According to PBEsol+SOC, the (311) surface of γ′-Ni3Al [Pm-3m] (4.2 Å film) has a total magnetic moment per atom of 0.15 μ_B/atom.

At the mBEEF level, a free-standing 2D crystal of neptunyl difluoride [R-3m, No. 166] (2L) shows a total magnetic moment per atom of 0.20 μ_B/atom.

According to MS1, ScMnRuSi2 [I-4m2, No. 119] has a total magnetic moment per atom of 0.56 μ_B/atom.

At the DFT-HSE06 level, the (100) surface of Cs2MoOCl5 [I4mm] (14.3 Å film) shows a total magnetic moment per atom of 0.11 μ_B/atom.

At the DFT-PBEsol level, Co2Ni3Pt5Cu6 [P1, No. 1] shows a total magnetic moment per atom of 0.33 μ_B/atom.

According to DFT-HSE06, Sr8RuIrO12 [R-3, No. 148] has a total magnetic moment per atom of 0.14 μ_B/atom.

According to DFT-HSE06, a free-standing 2D crystal of silver chromium thiophosphate [P2/c, No. 13] (1-layer-thick film) (remark: not the ground state) has a total magnetic moment per atom of 0.30 μ_B/atom.

At the optB86b-vdW level, the (110) surface of CrNi5 [P4/mmm] (6.9 Å film) (remark: doubtful) shows a total magnetic moment per atom of 0.43 μ_B/atom.